Computed values

AM05 run on Pb₆S₅Te [C2/m] (remark: doubtful) finished: CBM effective mass = 0.14 m0
PBEsol run on Ti4Fe [I4/m] finished: volume = 14.8 A^3/atom
SCAN+rVV10 run on Si₃Ge₂Sn [P3m1] finished: volume = 22.8 A^3/atom
HISS run on AuAgIn3Sn [Pmm2] finished: min. optical phonon freq. at Γ (imag. as negative) = 48.92 cm^-1
BLYP run on L21 TaRu₂Al (remark: without LO-TO splitting) finished: highest-frequency Γ mode without LO–TO splitting = 263 cm^-1
LAK run on LaIn [Imma] (remark: doubtful: it includes the strain energy of another functional's geometry) finished: formation energy from the elements = -0.62 eV/atom
r²SCAN+SOC run on Ba₂SrCaCu intermetallic [P4/mmm], same cell size and shape as Ba₂SrCaAg finished: electronic DOS in a window of about ±0.2 eV centered on the Fermi energy = 0.987 states/eV per atom
PBEsol run on Sc₆TaSbO₂ [Fm-3m] (remark: without LO-TO splitting) finished: highest-frequency Γ mode without LO–TO splitting = 444 cm^-1